compound & symmetry & functional & 450 nm reflectance [%] & 550 nm reflectance [%] & 633 nm reflectance [%] & 650 nm reflectance [%] \\
\hline
Mg2AgAuGa & P21/m & DFT-r2SCAN & 65 & 62 & 68 & 70 \\
ordered ZnGa1.5Al0.5 & Cmmm & DFT-r2SCAN & 89 & 88 & 87 & 86 \\